Al5GaP5As (Pmm2, #25)
functional: LDA
hole mass (harmonic mean over directions): 0.316 m_e

SrNiSO6 (P312, #149), (0001) biaxial strain, ε = -0.5%
functional: HSE06
remark: doubtful
hole mass (harmonic mean over directions): 2.903 m_e

HfSn2S5Se (Cm), at 0.5 GPa
functional: r2SCAN+rVV10
remark: doubtful
hole mass (harmonic mean over directions): 0.410 m_e

La2TiN2S2 (I4/mmm, #139)
functional: r2SCAN
hole mass (harmonic mean over directions): 0.322 m_e

ordered Hf0.5Zr0.5Mo2O8 (C2/m, #12)
functional: r2SCAN
remark: doubtful
hole mass (harmonic mean over directions): 2.134 m_e

C18H12As4 (P-1, #2)
functional: BEEF-vdW
remark: doubtful: the cells may differ in a second way, such as a distortion that only some of them made, so their differences needn't come from the stated change
hole mass (harmonic mean over directions): 0.823 m_e

C16H6S6 (C2/c, #15)
functional: optB88-vdW
hole mass (harmonic mean over directions): 1.342 m_e

gamma-MgH2, -1.6% [010] uniaxial strain
functional: PBEsol
hole mass (harmonic mean over directions): 1.022 m_e
energy relative to the unstrained cell: 0.630 meV/atom
uniaxial stress, positive in tension: -1.165 GPa

Ba3ZrTi2O9 (barium zirconium titanium oxide) (Pmm2, #25), (010) biaxial strain, ε = +3%
functional: r2SCAN
remark: doubtful
hole mass (harmonic mean over directions): 1.447 m_e

hexagonal ZnSe
functional: GLLB-SC
hole mass (harmonic mean over directions): 0.292 m_e
experiment: ZnSe (zincblende, F-43m): hole mass 0.6 m_e

Rb3TaTe4 (rubidium tantalum telluride) (I-43m, #217)
functional: PBEsol
hole mass (harmonic mean over directions): 0.782 m_e

SO2 (Aea2, #41), P = 1 GPa
functional: rev-vdW-DF2
hole mass (harmonic mean over directions): 1.768 m_e

CsHgTlCl6 (P312), +3% uniaxial strain along [11-20]
functional: mBJ
remark: doubtful
hole mass (harmonic mean over directions): 9.107 m_e

zircon-type YbAsO4, +3% axial strain along [001] at fixed cross-section
functional: r2SCAN
remark: doubtful
hole mass (harmonic mean over directions): 2.636 m_e

corundum-type In2O3
functional: M06-SX
remark: doubtful
hole mass (harmonic mean over directions): 1.424 m_e

C4H10Cl2N10Zn (C2/c)
functional: r2SCAN+D3(BJ)
remark: doubtful
hole mass (harmonic mean over directions): 8.162 m_e

BaBe2ZnB2O6F2 (P-3, #147)
functional: HSE06
remark: doubtful
hole mass (harmonic mean over directions): 1.951 m_e

Na5H4F (R-3m, #166), +1% (0001) biaxial strain, out-of-plane dimension fixed
functional: mBJ
hole mass (harmonic mean over directions): 4.945 m_e

B8 MgTe, +1% [11-20] uniaxial strain
functional: MN12-L
hole mass (harmonic mean over directions): 0.406 m_e

ordered BaN3I0.5Br0.5 (Pm, #6)
functional: PBEsol
remark: doubtful
hole mass (harmonic mean over directions): 1.012 m_e

C10H8N2 (P21/c), at 1.5 GPa
functional: r2SCAN+D3(BJ)
remark: doubtful
hole mass (harmonic mean over directions): 2.878 m_e

ordered Sr0.5Ca0.5PdO3 (Amm2, #38)
functional: PBEsol
remark: doubtful
hole mass (harmonic mean over directions): 2.206 m_e

AgH4C2N3Se2 (P21/c, #14)
functional: HSE06+D3(BJ)
remark: doubtful
hole mass (harmonic mean over directions): 1.104 m_e

B6NP5 (Pmm2), +3% biaxial strain in the (001) plane, other dimensions held
functional: GFN1-xTB (tight binding)
hole mass (harmonic mean over directions): 0.278 m_e
energy relative to the unstrained cell: 25.56 meV/atom
mean in-plane stress, positive in tension: 11.75 GPa